Simulation summary

When one H2 molecule in amorphous SiO2 of ordinary density, built by bond switching (at one cell's bottleneck, in a ring of 9 Si and 9 O atoms, centred 2.13 Å from the nearest atom of the undisturbed glass, closest contact H to O 2.24 Å) is calculated with PBE0-D3(BJ) on r2SCAN+rVV10 geometries (remark: the same calculation in r2SCAN+rVV10 missed its lab check on average over such films; the glass is a bond-switching model), the barrier to permeation (highest point of the easiest path through the glass, relative to the free gas) is 0.38 eV and the barrier to diffusion (highest point of the easiest path through the glass, relative to the lowest site) is 0.53 eV.